Fe3Ni3O8 (Imm2), -1.6% uniaxial strain along [001] by DFT (LDA) (remark: doubtful) -> net moment 0.4 μB/atom
LaB12Pb (P4/mmm) by MACE-MPA-0 (machine-learned potential) -> shear modulus (Hill average) 91.86 GPa, Young's modulus (Hill average) 236.2 GPa, elastic constant C11 372.1 GPa, elastic constant C12 89.42 GPa, elastic constant C13 87.86 GPa, elastic constant C33 380.4 GPa